Simulation summary

formula	space group	functional	remark	highest optical phonon frequency at Γ [cm-1]
PbMg<sub>4</sub>S<sub>3</sub>Se<sub>2</sub>	Imm2	PET-MAD-S 1.6 (machine-learned potential)	without LO-TO splitting	375